Computed values

Formula & Symmetry & System & Method & Result \\
\hline
trigonal InAlMoO$_6$ & P321 & temperature: 300 & Boltzmann equation in r2SCAN+U & r2SCAN+U direction-averaged lattice thermal conductivity κ$_L$ at room temperature 4.38 W m⁻¹ K⁻¹; lattice thermal conductivity along the least conductive direction at room temperature (BTE, r2SCAN+U) 4.24 W m⁻¹ K⁻¹; κ$_{lat}$ anisotropy ratio (max/min) at room temperature from BTE calculations using r2SCAN with a Hubbard U correction 1.10; mean relative phonon linewidth at room temperature (r2SCAN+U) 2.5 %; coherence fraction κ$_C$/κ$_L$ at room temperature (r2SCAN+U, BTE) 14 % \\
monoclinic Na$_2$ZnNi$_3$O$_8$ & C2/m & temperature: 300 & Boltzmann equation in r2SCAN+U & r2SCAN+U direction-averaged lattice thermal conductivity κ$_L$ at room temperature 5.97 W m⁻¹ K⁻¹; lattice thermal conductivity along the least conductive direction at room temperature (BTE, r2SCAN+U) 1.91 W m⁻¹ K⁻¹; κ$_{lat}$ anisotropy ratio (max/min) at room temperature from BTE calculations using r2SCAN with a Hubbard U correction 4.19; mean relative phonon linewidth at room temperature (BTE, r2SCAN+U) 2.1 %; coherence fraction κ$_C$/κ$_L$ at room temperature (r2SCAN+U, BTE) 7 % \\
rhombohedral KCoO$_2$ & R-3m & temperature: 300 & Boltzmann equation in r2SCAN+U & r2SCAN+U direction-averaged lattice thermal conductivity κ$_L$ at room temperature 32.6 W m⁻¹ K⁻¹ \\